TASK on r²SCAN geometries run on Y-doped InAs (F-43m, 5.6×10²⁰ cm⁻³, 3.12% of In sites substituted), ordered neutral dopants, r2SCAN+rVV10 lattice parameters of the pristine host, spin-orbit coupling neglected (remark: not checked against measurements) finished: mean position above Ev of the Y d level in the conduction band = 2.78 eV, offset from the valence band maximum to the low-energy edge of the yttrium d resonance in the conduction band = 2.63 eV, highest energy of the Y d manifold in the CB relative to the VB edge = 2.97 eV, occupied fraction of the conduction-band yttrium d level = 0.0 %, proportion of the yttrium d level in the conduction band residing on yttrium = 34 %